{"formula": "Rh2FeIn", "sg": "Fm-3m", "xc": "DFT (r2SCAN)", "calculated band gap [eV]": 0.00}
{"formula": "Cu₃Al₇O₁₂", "sg": "P3̄1m, no. 162", "xc": "an optimally tuned hybrid with spin-orbit coupling", "calculated band gap [eV]": 4.64}